Simulation summary

At the TM level, VCrB2 in Amm2 shows a volume of 8.5 Å³ per atom.

According to MACE-MPA-0 (machine-learned potential), Co7 Pt3 in #38 has a G_Hill of 108.0 GPa, a VRH Young's modulus of 279.3 GPa, a Poisson's ratio (Voigt–Reuss–Hill average) of 0.293, an isotropic aggregate VP of 5.288 km/s, a polycrystalline transverse sound velocity of 2.860 km/s and a θD^el of 408.9 K.